Simulation summary

We ran HSE06 on r2SCAN geometries on ZnO (P63mc) at a doping level of 2.6×10²¹ cm⁻³ (6.25% substitution of O by Se) (periodic neutral impurities, r2SCAN lattice of the undoped host, spin-orbit coupling neglected) (remark: not checked against measurements; the valence band edge is ill-defined) and found that its theoretical mean energy of the lowest impurity band in the gap (above the valence band edge) is 0.32 eV, its theoretical bottom of the lowest impurity band in the gap (above the valence band edge) is 0.16 eV, its theoretical top of the lowest impurity band in the gap (above the valence band edge) is 0.96 eV, its filling of the lowest impurity band in the gap is 100 %, its share on Se of the lowest impurity band in the gap is 34 % and its share on Se's neighbors of the lowest impurity band in the gap is 21 %.